Simulation summary

harmonic transition-state theory on rev-vdW-DF2 predicts that the decomposition of surface-bound CH3NC(CH2)NCH2 to surface-bound CH3NC(CH2)NCH and hydrogen adatom on Ru(10-11) (remark: this method missed its lab check on barriers) has a log10 of the rate constant of the forward reaction in s⁻¹ at 200 °C of 9.6, a log10 of the rate constant of the forward reaction in s⁻¹ at 300 °C of 10.2, a log10 of the rate constant of the forward reaction in s⁻¹ at 400 °C of 10.7 and a 300 °C reverse rate constant per site at unit coverages, log10(k/s⁻¹) of 6.5.